Calculated properties

Cu3SeS (R3) | vdW-DF3-opt2 | volume: 16 Å³ per atom
Ti3PbB (Pm-3m) | DFT (LDA) | min. optical phonon freq. at Γ (imag. as negative): 138.0 cm⁻¹
InYSn2 (P4/mmm) | DFT (PBEsol) | min. optical phonon freq. at Γ (imag. as negative): 73.12 cm⁻¹
Ag3Zn2 (C2/m) | DFT (PBEsol) | a-axis length: 4.604 angstrom | lattice parameter b: 14.75 angstrom | lattice constant c: 2.968 angstrom | D_calc: 9.750 g/cm^3 | mean nearest-neighbour (NN) spacing: 2.698 angstrom | mean bond length at the Ag site for 12-fold coordination: 2.819 angstrom